organosilica glass (SiCOH) with Si:CH3 = 3:1 (model composition Si30C10O55H30), reaction Si-O + NH3 → Si-NH2 + H-O of one molecule with one Si-O bond, at one 1.61 Å bond picked as typical, with the attacked Si bonded to 4 O, and the leaving O to 2 Si at an angle of 132° to the bond, in the product by r²SCAN+rVV10 (remark: the glass is a bond-switching model) → distance of the departing oxygen atom from the attacked silicon atom 3.67 Å, Si–N distance (attacked atom to the molecule's N) 1.71 Å, N(molecule)–H(transferred) distance 1.56 Å, distance between the leaving O and the transferred H 1.01 Å
PSG with a cation fraction P/(P + Si) of 1/9 (model Si32P4O74), reaction Si-O + HBr → Si-Br + H-O of one molecule with one Si-O bond, at one 1.63 Å bond picked for a low transition state, with the attacked Si bonded to 4 O, and the leaving O to 2 Si at an angle of 126° to the bond, in the product by r²SCAN+rVV10 (remark: the glass is a bond-switching model; the attacked bond doesn't fully break) → distance of the departing oxygen atom from the attacked silicon atom 2.02 Å, Si–Br distance (attacked atom to the molecule's Br) 2.31 Å, Br(molecule)–H(transferred) distance 2.45 Å, distance between the leaving O and the transferred H 0.97 Å
porous OSG (SiCOH) network of composition Si27C18O45H54 with three Si atoms for every two methyl groups, reaction Si-O + NH3 → Si-NH2 + H-O of one molecule with one Si-O bond, at one 1.62 Å bond picked as typical, with the attacked Si bonded to 3 O and 1 C, and the leaving O to 2 Si at an angle of 141° to the bond, with the molecule beside it, before it reacts by r²SCAN+rVV10 (remark: the glass is a bond-switching model) → distance of the departing oxygen atom from the attacked silicon atom 1.63 Å, Si–N distance (attacked atom to the molecule's N) 4.06 Å, N(molecule)–H(transferred) distance 1.02 Å, distance between the leaving O and the transferred H 2.55 Å
a-SiO2 (normal density, bond-switching model), reaction Si-O + NH3 → Si-NH2 + H-O of one molecule with one Si-O bond, at one 1.61 Å bond picked as typical, with the attacked Si bonded to 4 O, and the leaving O to 2 Si at an angle of 132° to the bond, in the product by r²SCAN+rVV10 (remark: the glass is a bond-switching model; the attacked bond doesn't fully break) → distance of the departing oxygen atom from the attacked silicon atom 2.09 Å, Si–N distance (attacked atom to the molecule's N) 1.69 Å, N(molecule)–H(transferred) distance 3.36 Å, distance between the leaving O and the transferred H 0.97 Å
a-SiO2 with OH:Si = 1:6 (Si36O75H6 cell), reaction Si-O + HCl → Si-Cl + H-O of one molecule with one Si-O bond, at one 1.61 Å bond picked for a low product, with the attacked Si bonded to 4 O, and the leaving O to 2 Si at an angle of 141° to the bond, in the product by r²SCAN+rVV10 (remark: the glass is a bond-switching model) → distance of the departing oxygen atom from the attacked silicon atom 3.15 Å, Si–Cl distance (attacked atom to the molecule's Cl) 2.03 Å, Cl(molecule)–H(transferred) distance 3.11 Å, distance between the leaving O and the transferred H 0.97 Å
OSG network (SiCOH) of composition Si32C16O48H32 whose bridging units are 25% CH2, reaction Si-O + NH3 → Si-NH2 + H-O of one molecule with one Si-O bond, at one 1.62 Å bond picked for a low transition state, with the attacked Si bonded to 4 O, and the leaving O to 2 Si at an angle of 135° to the bond, in the product by r²SCAN+rVV10 (remark: the glass is a bond-switching model) → distance of the departing oxygen atom from the attacked silicon atom 3.17 Å, Si–N distance (attacked atom to the molecule's N) 1.71 Å, N(molecule)–H(transferred) distance 1.71 Å, distance between the leaving O and the transferred H 0.99 Å
amorphous Si2N2O, reaction Si-O + HF → Si-F + H-O of one molecule with one Si-O bond, at one 1.61 Å bond picked as typical, with the attacked Si bonded to 3 O and 1 N, and the leaving O to 2 Si at an angle of 122° to the bond, with the molecule beside it, before it reacts by r²SCAN+rVV10 (remark: a learned potential made the glass) → distance of the departing oxygen atom from the attacked silicon atom 1.61 Å, Si–F distance (attacked atom to the molecule's F) 3.00 Å, F(molecule)–H(transferred) distance 0.98 Å, distance between the leaving O and the transferred H 4.22 Å